Calculated properties

| crystal | case | theory | remark | result |
|---|---|---|---|---|
| reaction Ir(MeCp)(cod)* → Ir(cod)* + (MeCp)* on Ir(211) | cod: 1,5-cyclooctadiene | RPBE//rev-vdW-DF2 | an adsorbate's ring lies on the surface, and has nearly left its metal | transition-state energy relative to the adsorbed reactant 0.30 eV |
| CH3CH2I(ads) → CH2CH2I(ads) + H(ads) on Rh(111) at an I precoverage of 5.0 nm⁻² | 1.01 nm² cell | rev-vdW-DF2 | this method missed its lab check on clean surfaces' barriers | transition-state energy relative to the adsorbed reactant 1.10 eV; transition-state energy relative to the gas-phase reactant 0.54 eV; ΔΔE_TS (covered − clean, each vs. gas phase) 1.69 eV |
| the reaction Ni(CH2CHCH2)(Cp)* → Ni(CH2CCH2)(Cp)* + H* on Ni-terminated δ-Ni2Si(100) (axes b < a < c) precovered with 2.9 N(CH3)2 per nm² | 1.05 nm² cell | RPBE//rev-vdW-DF2 | the layer rearranges into a higher form than its reference, and a lower one may exist; an adsorbate's ring lies on the surface, and has nearly left its metal; the reactant is unbound in this method, so this means little | transition-state energy relative to the adsorbed reactant 1.28 eV |
| reaction Ni(iPr-dad)2* → Ni(iPr-dad)* + iPr-dad* on Ni(111) | iPr-dad: 1,4-diisopropyl-1,4-diazabutadiene | optB88-vdW//rev-vdW-DF2 | the same calculation in rev-vdW-DF2 missed its lab check; the barrier may be far too high, as the path may not begin at the reactant's lowest pose; DFT didn't follow the whole path | transition-state energy relative to the adsorbed reactant 1.66 eV; transition-state energy relative to the gas-phase reactant -1.37 eV |
| the reaction Si2Cl6* → 2 SiCl3* on Co/Si-terminated CoSi(100) precovered with 20.5 Co per nm² | 1.17 nm² cell | optB88-vdW//rev-vdW-DF2 | the same calculation in rev-vdW-DF2 missed its lab check on clean surfaces' barriers; it may split as it lands; the path may rise further; only an estimate, as no saddle converged; further bonds break past the saddle | transition-state energy relative to the adsorbed reactant 0.01 eV |
| step CH3OH* → CH2OH* + H* on DMBD-precovered Ru(10-15) (1.2 DMBD/nm²) | 1.69 nm² cell, dmbd: 2,3-dimethylbutadiene | r²SCAN+rVV10//rev-vdW-DF2 | the same calculation in rev-vdW-DF2 missed its lab check on clean surfaces' barriers | transition-state energy relative to the adsorbed reactant 0.33 eV; E_TS − E(separately adsorbed products) 0.95 eV |
| reaction Cu(P(CH3)3)(Cp)* → Cu(Cp)* + P(CH3)3* on Al-terminated θ-CuAl2(001) precovered with 16.4 H per nm² | 1.83 nm² cell | optB88-vdW//rev-vdW-DF2 | the same calculation in rev-vdW-DF2 missed its lab check on clean surfaces' barriers; the surface itself rearranges; the layer rearranges into a higher form than its reference, and a lower one may exist; may include a further rebuilding of the surface | transition-state energy relative to the adsorbed reactant 0.39 eV; transition-state energy relative to the gas-phase reactant -0.57 eV; ΔΔE_TS (covered − clean, each vs. gas phase) 1.01 eV |
| formation of Al(CH3CH(CH2)CH3)2* and (Cp)* from Al(CH3CH(CH2)CH3)2(Cp)* on RuAl(110) terminated by both Al and Ru atoms | - | rev-vdW-DF2 | this method missed its lab check; an adsorbate's ring lies on the surface, and has nearly left its metal | transition-state energy relative to the adsorbed reactant 0.32 eV |
| cyclo[C(CH2CH3)(SiCl2)CHCHCHCH]* decomposition to adsorbed ethylcyclopentadienyl and SiCl2* over Co/Si-terminated CoSi2(110) | - | optB88-vdW//rev-vdW-DF2 | the same calculation in rev-vdW-DF2 missed its lab check | transition-state energy relative to the adsorbed reactant 0.66 eV |
| Mo–ring bond cleavage in Mo(cyclo[CCHCHCHCH])(CO)2(NO)* on Mo(110) to give adsorbed Mo(CO)2(NO) and adsorbed cyclo[CCHCHCHCH] | - | r²SCAN+rVV10//rev-vdW-DF2 | the same calculation in rev-vdW-DF2 missed its lab check; a ligand is bound by another atom than usual; an adsorbate's ring lies on the surface, and has nearly left its metal; the barrier may be far too high, as the path may not begin at the reactant's lowest pose | transition-state energy relative to the adsorbed reactant 1.42 eV |
| the reaction TaI5* → TaI4* + I* on Al-terminated Al3Ta(110) precovered with 17.2 Al per nm² | 1.4 nm² cell | r²SCAN+rVV10//rev-vdW-DF2 | the same calculation in rev-vdW-DF2 missed its lab check on clean surfaces' barriers; the surface itself rearranges; the top lies below the separated reactants or products | transition-state energy relative to the adsorbed reactant -0.03 eV |
| reaction Si2Cl6* → 2 SiCl3* on Ni/Si-terminated NiSi(111) precovered with 5.2 Cl per nm² | 1.16 nm² cell | optB88-vdW//rev-vdW-DF2 | the same calculation in rev-vdW-DF2 missed its lab check on clean surfaces' barriers; the search may have missed a lower arrangement of the layer; only an estimate, as no saddle converged | transition-state energy relative to the adsorbed reactant 2.67 eV; transition-state energy relative to the gas-phase reactant 2.00 eV |
| CH2C(CH2)NCHC(ads) → CH2C(CH2)N(ads) + CHC(ads) on NiSi2(111) (Si termination, Si precoverage 15.6 nm⁻²) | 1.15 nm² cell | r²SCAN+rVV10//rev-vdW-DF2 | the same calculation in rev-vdW-DF2 missed its lab check on clean surfaces' barriers; the surface itself rearranges; the barrier may be too high, as the path starts above the reactants' lowest state | transition-state energy relative to the adsorbed reactant 1.49 eV |
| H atom transfer from adsorbed H2O to the Al-terminated NiAl(100) surface, leaving OH* | - | RPBE//rev-vdW-DF2 | - | transition-state energy relative to the adsorbed reactant 0.33 eV; transition-state energy relative to the gas-phase reactant -0.19 eV |
| surface reaction SiCl3I_ads → SiCl2I_ads + Cl_ads on tetragonal MoSi2(110) terminated by both Mo and Si atoms | - | rev-vdW-DF2 | this method missed its lab check; the barrier may be too low, as DFT didn't follow the whole path | transition-state energy relative to the adsorbed reactant 0.31 eV; transition-state energy relative to the gas-phase reactant -1.99 eV |
| the reaction SiBr2CH3* → CH3* + SiBr2* on Si-terminated ZrSi2(021) (axes c < a < b) | - | optB88-vdW//rev-vdW-DF2 | the same calculation in rev-vdW-DF2 missed its lab check | transition-state energy relative to the adsorbed reactant 1.59 eV |